r²SCAN with HSE06 band edges gives the Zr_{La} defect in monoclinic AlScLa2O6 (#14) a (2-/3-) defect level above the top of the valence band of 5.79 eV and a (2-/3-) defect level below the bottom of the conduction band of 0.12 eV.
r²SCAN+rVV10 gives the neutral V_{P} defect in cubic Ba4SiP4 (#218) (24i site at (0.1, 0.35, 0.61), P-rich conditions) an unrelaxed defect formation energy of 3.12 eV and a variation of the total magnetic moment of 1 Bohr magnetons.